Computed values

HSE06 gives tetragonal Hg2Mg2Se3Te (space group P-4m2) a calculated band gap of 1.0 eV.

PBEsol predicts that arsenopyrite-type IrN2 has a calculated band gap of 0.4 eV.

HSE06 gives cubic Ni3Pd (space group Pm-3m) (at the lattice parameters of Ni3Fe) a calculated band gap of 0.0 eV.

MS-B86bl gives CsRbCaBrI3 (space group Imm2) (on the lattice of CsRbCaClI3) a calculated band gap of 4.7 eV.